Computed values

Q: What does r²SCAN give for Ti on Zr's site in HfZrO4 in P-1 (an ordered alloy) (remark: this charge state isn't settled)?
A: The Bader charge on Ti for defect charge state q = +2 is 2.34 e.

Q: What does r2SCAN+rVV10 give for a top Ti atom (originally bonded to 5 O) carrying 3 OCH3 (the surface has 3 H on its O atoms) on bare anatase TiO2(101) (lateral cell area of 1.55 nm²) (remark: a state may be metastable)?
A: The q_Bader(Ti) is 2.28 e, the Q_Bader(ligands, total) is -1.70 e, the outward displacement Δz of the titanium atom is 2.15 Å, the shortest Ti–surface bond length is 1.77 Å and the CN of Ti to the surface (remaining bonds, excluding ligands) is 2.